Calculated properties

Within HSE03, NbRu2Ni (space group P4/mmm, no. 123) is found to have a calculated E_gap of 0.00 eV.

KAgSe (space group P4/nmm, no. 129) (+5.4% [001]/[110] shear strain) was studied in DD-r2SCANH, where its calculated E_gap equals 1.90 eV.